First-principles data

interstitial H near the interface of amorphous HfO2 on amorphous SiO2, 0.1 Å into the amorphous HfO2 from interface 1, bonded to 1 O at charge +1, bonded to 1 Si at charge -1
functional: DFT-HSE06
remark: one site in one model; a metastable level; the H stays a proton, with its electrons on the stack's own atoms; this method missed its lab check; includes rebonding
ε_vert(0→+1) − E_VBM(a-HfO2): 3.27 eV
structural relaxation energy after vertical charging, q = 0 to q = +1: 1.67 eV
mass-weighted displacement ΔQ between charge states +1 and 0: 15.4 amu^½ Å